[HSE06 ΔSCF on r2SCAN geometries] amorphous In-Ga oxide (In:Ga = 1:5), Ga atom (neighbours O at 1.77, 1.87, 1.88 and 2.06 Å; nearest metal Ga at 2.95 Å; 2.31 Å from the defect) at an O vacancy (charge +2; the missing O was bonded to 1 In and 2 Ga; nearest metals Ga at 2.1 Å, Ga at 2.3 Å, In at 2.4 Å, Ga at 3.1 Å and Ga at 3.2 Å) (remark: not checked against measurements; a learned potential made the glass; includes a lasting rearrangement of the glass; without the cell's charged background, about 0.2 eV higher per unit of positive charge): Ga 2p core-level binding energy shift relative to the Ga average in the defect-free film = 0.08 eV